silver in ruthenium at 550 K by r2SCAN -> free energy of grain boundary segregation -0.761 eV, strongest segregation energy -0.950 eV, volume change per solute atom 3.072 Å^3
nitrogen in aluminum at 700 K by r2SCAN -> free energy of grain boundary segregation -0.361 eV, strongest segregation energy -0.433 eV, volume change per solute atom 11.774 Å^3
nitrogen in ruthenium at 400 K by r2SCAN -> free energy of grain boundary segregation -1.233 eV, strongest segregation energy -2.051 eV, volume change per solute atom 8.052 Å^3
ruthenium in aluminum at 750 K by r2SCAN -> free energy of grain boundary segregation -0.524 eV, strongest segregation energy -0.571 eV, volume change per solute atom -7.594 Å^3
Zr in Co at 450 K by r2SCAN -> free energy of grain boundary segregation -1.234 eV, strongest segregation energy -1.815 eV, volume change per solute atom 10.293 Å^3
indium in rhodium at 500 K by r2SCAN -> free energy of grain boundary segregation -0.548 eV, strongest segregation energy -0.780 eV, volume change per solute atom 5.347 Å^3
Bi in Co at 850 K by r2SCAN -> free energy of grain boundary segregation -1.367 eV, strongest segregation energy -1.576 eV, volume change per solute atom 12.519 Å^3